Calculations on fcc Rh(100) with a single Ru adatom per supercell (in-plane cell area 116 Å²) with r²SCAN yield a mean length of the Rh–Ru bonds joining the added atoms to the substrate of 2.62 Å.